First-principles data

Within PBEsol+SOC, orthorhombic dicobalt carbide (Co$_2$C) in #58 is found to have a density of states within about 0.4 eV of the Fermi level of 1.059 states/eV per atom.
Within r2SCAN meta-GGA, a neutral tungsten-on-zinc antisite defect (W$_{Zn}$) in tetragonal W$_2$Rh$_3$Zn in #123 (24-atom cell) is found to have a density of states within about 0.4 eV of the Fermi level of 0.456 states/eV per atom.
Within r2SCAN meta-GGA, monoclinic La$_4$SbTe$_3$ in #12 is found to have a density of states within about 0.4 eV of the Fermi level of 0.599 states/eV per atom.
Within DFT (PBEsol), TiAlN2 in I-42d is found to have a density of states within about 0.4 eV of the Fermi level of 0.526 states/eV per atom.
Within HSE06 hybrid DFT, tin replacing aluminum (Sn$_{Al}$) (8-fold site) in hexagonal Sc$_3$Co$_2$Al$_4$ in #174 (1 in 12) is found to have a density of states within about 0.4 eV of the Fermi level of 0.276 states/eV per atom, a spin polarisation near the Fermi level of -5.35 %, a net spin moment of the cell of 2.649 μB and a largest spin moment on one atom of 1.270 μB.
Fe3C in P6322 was studied in HISS, where its density of states within about 0.4 eV of the Fermi level equals 0.251 states/eV per atom, its spin polarisation near the Fermi level equals -48.79 % and its largest spin moment on one atom equals 2.798 μB.
Within r²SCAN+SOC, boron replacing carbon (B$_{C}$) in gamma-molybdenum monocarbide (1 in 18) is found to have a density of states within about 0.4 eV of the Fermi level of 0.250 states/eV per atom.
Calcium replacing antimony (Ca$_{Sb}$) (3-fold site) in monoclinic Sb$_2$AsS$_2$ in #12 (1 in 12) was studied in rev-vdW-DF2, where its density of states within about 0.4 eV of the Fermi level equals 0.196 states/eV per atom.
hexagonal aluminium diboride (AlB$_2$) in #191 was studied in HSE06 hybrid DFT, where its density of states within about 0.4 eV of the Fermi level equals 0.106 states/eV per atom.
tetragonal TiNbCo$_4$Al$_2$ in #123 was studied in OFR2, where its density of states within about 0.4 eV of the Fermi level equals 0.384 states/eV per atom, its spin polarisation near the Fermi level equals 88.85 % and its largest spin moment on one atom equals 0.860 μB.
A neutral bismuth self-interstitial (Bi$_{i}$) in tetragonal LaSnBi$_2$ in #123 (32-atom cell) was studied in DFT (PBEsol), where its density of states within about 0.4 eV of the Fermi level equals 0.515 states/eV per atom.
Within r²SCAN+rVV10, vanadium replacing titanium in tetragonal TiPd$_2$Zn in #139 (1 in 8) (remark: doubtful: the average over energy may be far from the value at the Fermi level itself, and can even change the other way) is found to have a density of states within about 0.4 eV of the Fermi level of 0.501 states/eV per atom.
Within mBEEF, a neutral vacant aluminum site (Va$_{Al}$) in monoclinic Nb$_2$Mo$_4$IrAl in #6 (32-atom cell) is found to have a density of states within about 0.4 eV of the Fermi level of 0.979 states/eV per atom.
monoclinic HfNb$_2$WC$_4$ in #8 was studied in DFT (PBEsol), where its density of states within about 0.4 eV of the Fermi level equals 0.336 states/eV per atom, its shear modulus (Hill average) equals 215.2 GPa, its Young's modulus (Hill average) equals 527.0 GPa, its Poisson's ratio (Hill average) equals 0.225, its longitudinal speed of sound in a polycrystal equals 7.353 km/s and its transverse speed of sound in a polycrystal equals 4.381 km/s.
Within DFT (PBEsol), In substituting for Y in YZrN2 in P4/mmm (1 in 8) is found to have a density of states within about 0.4 eV of the Fermi level of 0.222 states/eV per atom.
Nickel replacing aluminum (Ni$_{Al}$) (11-fold site) in tetragonal ZrPdAl$_5$ in #123 (1 in 20) was studied in HSE03, where its density of states within about 0.4 eV of the Fermi level equals 0.271 states/eV per atom.
Pt2Ag in P3 was studied in HSE06 hybrid DFT, where its density of states within about 0.4 eV of the Fermi level equals 0.559 states/eV per atom.
tetragonal La$_2$TiIr$_4$Ge$_3$ in #115 was studied in TASK (remark: doubtful: the average over energy may be far from the value at the Fermi level itself, and can even change the other way), where its density of states within about 0.4 eV of the Fermi level equals 0.576 states/eV per atom.
Within rev-vdW-DF2, a neutral vacant zirconium site (Va$_{Zr}$) (7-fold site) in hexagonal Zr$_5$Pb$_3$Sb in #193 (36-atom cell) is found to have a density of states within about 0.4 eV of the Fermi level of 0.619 states/eV per atom.
Within HSE06 hybrid DFT, W substituting for Sc (5-fold site) in Sc2Te in I4/mmm (1 in 20) is found to have a density of states within about 0.4 eV of the Fermi level of 0.669 states/eV per atom.
Within DFT-LDA, rutile-type ruthenium oxide is found to have a density of states within about 0.4 eV of the Fermi level of 0.696 states/eV per atom.
Si substituting for Ga in Mg3Ru3Ga2B in P31m (1 in 6) was studied in r2SCAN meta-GGA, where its density of states within about 0.4 eV of the Fermi level equals 0.396 states/eV per atom.
Aluminum replacing gallium (Al$_{Ga}$) (8-fold site) in orthorhombic La$_2$YPt$_4$Ga$_3$ in #21 (1 in 9) was studied in r2SCAN meta-GGA, where its density of states within about 0.4 eV of the Fermi level equals 0.624 states/eV per atom.
trigonal ordered Mg$_{0.5}$Zn$_{1.5}$CuO$_3$ in #157 was studied in AM05, where its density of states within about 0.4 eV of the Fermi level equals 0.544 states/eV per atom, its spin polarisation near the Fermi level equals -44.86 % and its largest spin moment on one atom equals 0.588 μB.
NbSi in P213 was studied in TM, where its density of states within about 0.4 eV of the Fermi level equals 0.492 states/eV per atom.
Within r2SCAN meta-GGA, tetragonal LaVNiP$_2$ in #119 is found to have a density of states within about 0.4 eV of the Fermi level of 0.427 states/eV per atom, a spin polarisation near the Fermi level of 36.54 % and a largest spin moment on one atom of 1.518 μB.
Within HSE06 hybrid DFT, cadmium replacing indium (Cd$_{In}$) in tetragonal Y$_2$IrIn in #123 (1 in 8) is found to have a density of states within about 0.4 eV of the Fermi level of 0.449 states/eV per atom.
A neutral Sn vacancy in Ba3Sn2BiO9 in P-3m1 (30-atom cell) was studied in r2SCAN meta-GGA (remark: doubtful: a missing or small moment may come from starting with too little spin, or none), where its density of states within about 0.4 eV of the Fermi level equals 0.540 states/eV per atom.
Arsenic replacing tellurium (As$_{Te}$) in monoclinic ordered PtSe$_{1.5}$Te$_{0.5}$ in #10 (1 in 4) was studied in HISS, where its density of states within about 0.4 eV of the Fermi level equals 0.116 states/eV per atom.
A neutral silver-on-platinum antisite defect (Ag$_{Pt}$) (site 2 of 3) in tetragonal Pt$_5$AgZn$_4$ in #123 (40-atom cell) was studied in r2SCAN meta-GGA, where its density of states within about 0.4 eV of the Fermi level equals 0.246 states/eV per atom.
Lead replacing aluminum (Pb$_{Al}$) in trigonal ThNiAl in #157 (1 in 9) was studied in DFT (PBEsol), where its density of states within about 0.4 eV of the Fermi level equals 0.616 states/eV per atom.
Within r²SCAN+rVV10, zinc replacing palladium (Zn$_{Pd}$) in tetragonal Sr$_2$Pd$_2$Ag in #127 (1 in 12) is found to have a density of states within about 0.4 eV of the Fermi level of 0.418 states/eV per atom.